Computed values

RPBE//r²SCAN+rVV10 gives the reaction SiHCl* → SiCl* + H* (decomposition of an adsorbed fragment; the group's H moves to a surface Si atom that is bonded to its site) bridging neighbouring atoms of two dimers in one row (Si and Si) on otherwise clean Si(001)-2×1 (2.36 nm² cell) (remark: r2SCAN+rVV10 missed its lab check on barriers; a spin crossing wasn't calculated; a state with two lone dangling bonds may have a lower, spin-polarized form) an energy barrier of 0.52 eV.

r2SCAN gives an extra O atom in amorphous MoN (in one cell, at the most stable site, with nearby atoms Mo 1.96, Mo 2.01, Mo 2.31 Å away) (remark: a most stable site has a host atom moved to another place, and a lower one may have been missed; a learned potential made the glass) an O Bader charge of -1.12 e, an estimated oxygen partial volume v_O of 3.7 Å^3 and a largest shift in a host atom's position (one nitrogen atom) of 2.99 Å.

PBEsol ΔSCF on r²SCAN+rVV10 geometries predicts that a surface O atom (bonded to H and Si, and to Sn of the adsorbate; 0.3 Å below the adsorbate-free surface's top heavy atom; one of 2 alike) beside intact adsorbed SnF4 on (101) face of alpha-cristobalite SiO2 carrying 4.9 hydroxyls per square nanometre as single silanols (0.61 nm⁻² coverage) (remark: its lab check passed, but had no case like this) has an O 1s core-level binding energy (CLBE, from the surface's pre-adsorption vacuum level, aligned to one measured peak) of 539.60 eV and an O 1s core-level shift with respect to the substrate line of 1.66 eV.

r2SCAN gives LaRh3Si2 (space group P6/mmm) (remark: the lattice has imaginary phonons at 295 K in one or more functionals) a unit-cell parameter a of 5.6231 Å and a unit-cell edge length c of 3.6374 Å.

HSE06-D3(BJ)//r²SCAN+rVV10 gives pyridine adsorbed on β-Si3N4(0001) with 6.0 OH/nm² and 6.0 NH/nm² (1.50 nm² of surface per supercell) (remark: not checked against measurements; the slab has a lower form) a non-dissociative adsorption energy (negative if bound) of -0.83 eV.

HSE06 on r²SCAN geometries predicts that an O atom (bonded to 2 In, 1 Ga and 1 Zn at 1.91 to 2.28 Å) in amorphous 3:1:2 indium-gallium-zinc oxide (quenched structure 3, no defects) (remark: such values missed their lab check; a learned potential made the glass) has a ¹⁷O C_Q of 1.27 MHz.

ωB97X-D3(BJ) predicts that the transition state of the gas-phase silylation Ru(dmpd)2 + SiH4 → Ru(SiH3)(dmpd) + Hdmpd (singlet path; Hdmpd: 2,4-dimethyl-1,3-pentadiene, dmpd: 2,4-dimethylpentadienyl) has a Ru···C separation in the bond undergoing cleavage of 2.17 Å, a bond order (Mayer) of the Ru–C bond undergoing cleavage of 1.97, a H···Si separation in the bond undergoing cleavage of 2.01 Å, a bond order (Mayer) of the H–Si bond undergoing cleavage of 0.20, an incipient Ru–Si bond distance of 2.38 Å and a BO_Mayer(Ru–Si) of the forming bond of 0.80.

LAK + Boltzmann transport gives bcc Mo(111) with a flat, clean surface (155 Å² surface cell) (remark: the same calculation in r2SCAN missed its lab check) a diffuse scattering fraction 1 - p (0 for specular scattering) of 0.948, a Δρ·d per surface, thick-film limit of 11.27 μΩ cm nm, a 1 - p, unrelaxed (0 for a specular surface) of 0.906 and a (ρ_film − ρ_0)·t/2 for a thick film with two identical, totally diffuse surfaces of 11.89 μΩ cm nm.

transition-state theory on optB88-vdW//r²SCAN+rVV10 gives the reaction HfCp(OMe)3 → C8H13HfO3* + H* (by C-H scission; HfCp(OMe)3 = (cyclopentadienyl)trimethoxohafnium) on clean ruthenium (0001) surface (1.01 nm² supercell, gas pressure 10 Pa) (remark: r2SCAN+rVV10 missed its lab check on sticking probabilities; crowded by its periodic images) a k_B T² d ln k/dT for the reaction from the adsorbed state at 250 °C of 0.49 eV, a common logarithm of the forward reaction rate coefficient (per second, from the adsorbed state) at 250 °C of 8.2, a log10 of the rate constant of the reverse reaction in s⁻¹ at 250 °C of 8.1 and a log10 of the reaction probability per surface collision at 250 °C of 0.0.

r2SCAN gives O interstitial in amorphous In-Ga-O (In:Ga = 3:1) (site forming a peroxide O–O dimer in charge state 0, first O bound to In (2.20, 2.24 Å), second to Ga (1.89 Å) and In (2.14 Å), Fermi energy at the conduction band edge, with respect to ½O2) (remark: a learned potential made the glass; not checked against measurements, and a related check on crystals missed; a single hole may be bound too weakly; one site in one model) an E_f (q = -1) of 0.24 eV.

RPBE//r²SCAN+rVV10 gives the etch step *NbF2 + *F → NbF3(g) (the Nb is an adatom, and takes F from the terrace) on Nb(110) with 7.3 F/nm² on the terrace (periodic surface cell, 1.23 nm² in area) (remark: not checked against measurements; the open-shell product is less sure) an E_rxn to the isolated products of 2.38 eV and a product desorption energy of 1.77 eV.

r2SCAN predicts that the (0001) surface of tungsten carbide (WC) (space group P-6m2) (WC-type structure, 17.0 Å slab, with a stepped cut in a cell of 5.82 × 5.82 Å at 60°, on one of the slab's two faces, for the C atom 0.02 Å below the outermost atom) has a q_Bader of -0.87 e and a nearest-neighbor C-C distance of 1.377 Å.